Calculated properties

RPBE on rescaled r2SCAN geometries run on tantalum nitride (P-6m2, No. 187), S trapped at a vacancy of Ta, S coordination: 2 N, incl. E_f(V_Ta) vs. elemental Ta, S source: S2 gas (remark: not checked against measurements) finished: solution energy E_sol excluding zero-point energy = 5.43 eV, solution energy E_sol with r²SCAN ZPE = 5.46 eV
RPBE on r2SCAN geometries run on dimolybdenum carbide (Pbcn, No. 60), In in an interstitial position (In_i) (remark: not checked against measurements) finished: dissolution energy of In, referenced to bulk In = 7.87 eV
PBEsol on r2SCAN geometries run on vanadium aluminum carbide (P63/mmc, No. 194), substitutional Zn impurity at the Al site (Zn_Al) (remark: not checked against measurements) finished: solution energy of Zn relative to bulk Zn and bulk Al = 0.49 eV
DFT (r2SCAN) run on TiRu (Pm-3m, No. 221), substitutional Be impurity at the Ru site (Be_Ru), chemical-potential range limited by precipitation of the pure elements or by vacancies forming spontaneously, without other compounds as competing phases (remark: not checked against measurements) finished: solution energy of Be under Ru-rich conditions, relative to bulk Be = 1.58 eV, solution energy of Be under Ti-rich conditions, relative to bulk Be = -0.12 eV
PBEsol on rescaled r2SCAN geometries run on NbAl3 (I4/mmm), S trapped at a vacancy of Al, the lowest of the inequivalent Al sites, S next to 4 Nb and 8 Al, including the vacancy's formation, S taken from H2S with release of H2, removed Al referred to the pure element (remark: not checked against measurements) finished: solution energy E_sol excluding zero-point energy = 1.65 eV, solution energy E_sol with r²SCAN ZPE = 1.55 eV
HSE06 on r2SCAN geometries run on an extra Ir atom in organosilicate glass (SiCOH) with one methyl group to each Si, charge +2, Fermi level at mid-gap, mean over cells' lowest sites (remark: not checked against measurements; the glass is a bond-switching model) finished: solution energy relative to an isolated Ir atom = 1.05 eV
r2SCAN+rVV10 run on glassy La2Si2O7, one triplet O2 molecule, most stable site in a single supercell, center 2.67 Å from the nearest unperturbed host atom, shortest guest–host distance d(O–O) = 2.65 Å (remark: not checked against measurements; a learned potential made the glass; the search can miss sites where the gas takes an electron or reacts) finished: energy of solution from the gas phase (negative if energetically favourable) = -0.15 eV, ΔZPE of dissolution = 0.04 eV
RPBE on r2SCAN geometries run on niobium disilicide (P6222, No. 180), substitutional Fe impurity at the Nb site (Fe_Nb) (remark: not checked against measurements) finished: solution energy of Fe relative to bulk Fe and bulk Nb = 1.87 eV
PBEsol on r2SCAN geometries run on gold (Fm-3m, No. 225), Cu substitutional (Cu_Au) (remark: not checked against measurements) finished: dissolution energy of Cu, referenced to bulk Cu = 0.01 eV
optB86b-vdW on r2SCAN geometries run on purple plague (Fm-3m, No. 225), substitutional Pt impurity at the Au site (Pt_Au) (remark: not checked against measurements) finished: solution energy of Pt relative to bulk Pt and bulk Au = -1.50 eV
DFT (r2SCAN) run on interstitial Ag in phosphosilicate glass, one P to every eight Si, in the 0 charge state, mean over the most stable site of each cell (remark: not checked against measurements; the glass is a bond-switching model) finished: heat of solution relative to bulk Ag = 2.62 eV, solution energy relative to an isolated Ag atom = -0.25 eV
RPBE on r2SCAN geometries run on titanium disilicide (Cmcm, No. 63), substitutional Zr impurity at the Si site (Zr_Si), lowest-energy inequivalent site, rich limits bounded by the elemental phases or spontaneous vacancy formation, competing compounds not considered (remark: not checked against measurements) finished: solution energy of Zr under Ti-rich conditions, relative to bulk Zr = 0.22 eV, solution energy of Zr under Si-rich conditions, relative to bulk Zr = 0.91 eV
DD-PBE0 on r2SCAN geometries run on molybdenum interstitial in amorphous As2Se3, +1 charge state, Fermi level at the middle of the gap, averaged over supercells using the most stable site in each (remark: not checked against measurements; a learned potential made the glass; the guest binds to a flaw of the glass in some cells) finished: solution energy relative to an isolated Mo atom = -5.79 eV
RPBE on r2SCAN geometries run on Nb4N3 (I4/mmm, No. 139), substitutional Zn impurity at the Nb site (Zn_Nb), lowest-energy inequivalent site (remark: not checked against measurements) finished: solution energy of Zn relative to bulk Zn and bulk Nb = 2.12 eV
PBE0-D3(BJ) on r2SCAN+rVV10 geometries run on amorphous As2Se3, one He atom, at one cell's lowest site, centred 3.1 Å from the nearest atom of the undisturbed glass, closest contact He to As 3.20 Å (remark: not checked against measurements; a learned potential made the glass) finished: energy of solution from the gas phase (negative if energetically favourable) = 0.00 eV
RPBE on r2SCAN geometries run on IrO2 (P42/mnm), interstitial V (remark: not checked against measurements) finished: dissolution energy of V, referenced to bulk V = -0.03 eV
PBEsol on r2SCAN geometries run on dititanium nitride (P42/mnm, No. 136), substitutional Sb impurity at the Ti site (Sb_Ti), chemical-potential range limited by precipitation of the pure elements or by vacancies forming spontaneously, without other compounds as competing phases (remark: not checked against measurements; may not be converged with the cell's size) finished: solution energy of Sb under Ti-rich conditions, relative to bulk Sb = 4.28 eV, solution energy of Sb under N-rich conditions, relative to bulk Sb = 2.07 eV
DFT (r2SCAN) run on interstitial Rh in H-free amorphous SiOC at 9% C, +3 charge state, Fermi level at the middle of the gap, averaged over supercells using the most stable site in each (remark: not checked against measurements; the glass is a bond-switching model) finished: heat of solution relative to bulk Rh = 8.85 eV, solution energy relative to an isolated Rh atom = 3.45 eV
DFT (r2SCAN) run on yttrium interstitial in amorphous Si3N4, +1 charge state, Fermi level at the middle of the gap, averaged over supercells using the most stable site in each (remark: not checked against measurements; a learned potential made the glass; the guest binds to a flaw of the glass in some cells; the glass settled further in some cells) finished: heat of solution relative to bulk Y = -1.95 eV
RPBE on r2SCAN geometries run on ditungsten carbide (P-31m, No. 162), Na in an interstitial position (Na_i) (remark: not checked against measurements) finished: dissolution energy of Na, referenced to bulk Na = 6.58 eV
PBEsol on rescaled r2SCAN geometries run on Ni3Si (Pm-3m), I trapped at a vacancy of Ni, I next to 11 Ni and 1 Si, one Si atom moved from its own site to a site of Ni, including the vacancy's formation, I taken from HI with release of H2, removed Ni referred to the pure element (remark: not checked against measurements) finished: solution energy E_sol excluding zero-point energy = 4.54 eV, solution energy E_sol with r²SCAN ZPE = 4.56 eV
DFT (r2SCAN) run on divanadium nitride (P-31m, No. 162), substitutional Mo impurity at the vanadium site (Mo_V) (remark: not checked against measurements) finished: solution energy of Mo relative to bulk Mo and bulk V = 1.22 eV
optB86b-vdW on r2SCAN geometries run on ditantalum nitride (P-31m, No. 162), substitutional Rh impurity at the Ta site (Rh_Ta) (remark: not checked against measurements) finished: solution energy of Rh relative to bulk Rh and bulk Ta = 2.12 eV
rev-vdW-DF2 on r2SCAN+rVV10 geometries run on glassy HfAl2O5, one N2 molecule, lowest-energy interstitial site of one cell, centre 0.98 Å from the nearest pristine host atom, shortest contact with the host N···Hf 2.36 Å (remark: not checked against measurements; a learned potential made the glass; bonds of the glass change; for the intact gas, which may also react with the glass) finished: energy of solution from the gas phase (negative if energetically favourable) = 0.89 eV
r2SCAN on r2SCAN+rVV10 geometries run on glassy LaAlO3, one Ne atom, lowest-energy interstitial site of one cell, centre 2.5 Å from the nearest pristine host atom, shortest contact with the host Ne···O 2.64 Å (remark: not checked against measurements; a learned potential made the glass; a structure isn't fully relaxed; a lower site may be missing) finished: energy of solution from the gas phase (negative if energetically favourable) = 0.43 eV
optB86b-vdW on r2SCAN geometries run on Al3Ni2 (P-3m1, No. 164), substitutional Y impurity at the Al site (Y_Al), lowest-energy inequivalent site, rich limits bounded by the elemental phases or spontaneous vacancy formation, competing compounds not considered (remark: not checked against measurements) finished: solution energy of Y under Ni-rich conditions, relative to bulk Y = 0.56 eV, solution energy of Y under Al-rich conditions, relative to bulk Y = 1.58 eV
r2SCAN+rVV10 on rescaled r2SCAN geometries run on platinum dialuminide (Fm-3m, No. 225), Cl in an interstitial position (Cl_i), most stable site, Cl replaces Pt and kicks it off its lattice site, Cl bonded to 8 Al, displaced Pt off-lattice, Cl from HCl releasing H2 (remark: not checked against measurements; the lowest interstitial has a host atom off its site, which may take a high barrier to reach; in the undisturbed crystal it would dissolve less, bind to vacancies much more strongly and perhaps move faster) finished: solution energy E_sol excluding zero-point energy = 1.20 eV, solution energy E_sol with r²SCAN ZPE = 1.18 eV
RPBE on rescaled r2SCAN geometries run on platinum (Fm-3m, No. 225), I trapped at a vacancy, I coordination: 12 Pt, incl. E_f(vacancy), I source: HI, H2 released (remark: not checked against measurements; run without spin, though r2SCAN would give the crystal moments) finished: solution energy E_sol excluding zero-point energy = 2.56 eV, solution energy E_sol with r²SCAN ZPE = 2.57 eV
DFT (r2SCAN) run on CuAl2 (I4/mcm), La on Cu's site (remark: not checked against measurements; the whole cell distorts, so it may depend on the cell's size) finished: solution energy of La relative to bulk La and bulk Cu = 3.36 eV
PBEsol on r2SCAN geometries run on hafnium diboride (P6/mmm, No. 191), substitutional Fe impurity at the B site (Fe_B), chemical-potential range limited by precipitation of the pure elements or by vacancies forming spontaneously, without other compounds as competing phases (remark: not checked against measurements; may not be converged with the cell's size) finished: solution energy of Fe under Hf-rich conditions, relative to bulk Fe = 2.39 eV, solution energy of Fe under B-rich conditions, relative to bulk Fe = 4.01 eV
r2SCAN on r2SCAN+rVV10 geometries run on glassy HfO2, one triplet O2 molecule, lowest-energy interstitial site of one cell, centre 2.48 Å from the nearest pristine host atom, shortest contact with the host O···Hf 2.45 Å (remark: not checked against measurements; a learned potential made the glass; the search can miss sites where the gas takes an electron or reacts) finished: energy of solution from the gas phase (negative if energetically favourable) = 0.71 eV
optB86b-vdW on r2SCAN geometries run on TaTiN2 (I41/amd, No. 141), substitutional Fe impurity at the N site (Fe_N), chemically ordered alloy (remark: not checked against measurements) finished: solution energy of Fe relative to bulk Fe and N2 = 5.30 eV